r2SCAN run on Ti2Ni21B6 (Fm-3m), (111) surface, another cut, no spin finished: surface energy = 2.50 J/m2
r2SCAN run on Sc5Ni4Si6 (Immm), (011) surface, no spin finished: surface energy = 1.62 J/m2
r2SCAN run on cubic Ti₃Zn₂O (1 1 1) (P4₁32) finished: surface energy = 1.98 J/m2
r2SCAN+rVV10 run on orthorhombic Sc₄GaS₂ (0 2 3) (Cmcm) finished: surface energy = 1.31 J/m2
PBEsol run on Mn5Si3-type Zr₅Si₃ (101̄0) (P6₃/mcm) finished: surface energy = 2.25 J/m2
r2SCAN run on cubic BiIrSe (2 1 0) (P2₁3) (remark: may be polar) finished: surface energy = 1.14 J/m2
r2SCAN run on monoclinic Ta₂As₄O₁₅ (0 1 2) (P2₁) (remark: perhaps lowered by a distortion) finished: surface energy = 0.63 J/m2
r2SCAN run on trigonal CuIr₂O₆ (123̄1) (P321) finished: surface energy = 1.58 J/m2
r2SCAN run on Nd3Ru2B2N3 (I4/mmm), (112) surface finished: surface energy = 1.27 J/m2
r2SCAN+rVV10 run on triclinic MoGa₁₅Ge₄Sb₈Te₄ (1 1̄ 1) (P1) finished: surface energy = 0.75 J/m2
r2SCAN run on hexagonal BaAg₃Te₃ (213̄0) (P6₃/m) finished: surface energy = 0.30 J/m2
r2SCAN run on tetragonal Ra₂CuScO₄ (1 1 0) (P4/mmm) (remark: may be polar) finished: surface energy = 1.80 J/m2
r2SCAN run on tetragonal Mn₇GaN₂ (0 0 1) (P4/mmm) finished: surface energy = 1.29 J/m2
r2SCAN+rVV10 run on hexagonal Th₂Mg₃Cd (101̄1) (P6₃/mmc) finished: surface energy = 1.23 J/m2
r2SCAN run on orthorhombic Y₆Mg₅Sn (1 0 0) (Cmmm) finished: surface energy = 1.04 J/m2
r2SCAN run on orthorhombic ZrVMo (1 0 0) (Imma) finished: surface energy = 2.50 J/m2
r2SCAN+rVV10 run on monoclinic Ag₄SnSe₅ (2 1 0) (P2₁/c) (remark: perhaps lowered by a distortion) finished: surface energy = 0.39 J/m2
r2SCAN run on MgSiAsP (I212121), (013) surface finished: surface energy = 0.86 J/m2
r2SCAN run on V3GaC (Cmcm), (010) surface finished: surface energy = 2.37 J/m2
r2SCAN run on tetragonal Nb₆RuZn (0 0 1) (P4/mmm) finished: surface energy = 2.12 J/m2
r2SCAN run on orthorhombic Ta₄Nb₈O₂₈BrF₃ (0 2 1) (Cmmm) (remark: perhaps lowered by a distortion) finished: surface energy = 0.53 J/m2
r2SCAN run on hexagonal SrPd₂Ag₃ (303̄1) (P6/mmm) finished: surface energy = 1.04 J/m2
r2SCAN run on T2-Nb₅SiB₂ (1 0 0) finished: surface energy = 3.04 J/m2
r2SCAN+rVV10 run on orthorhombic ThOs₂SiC (1 1 1) (Cmcm) finished: surface energy = 2.40 J/m2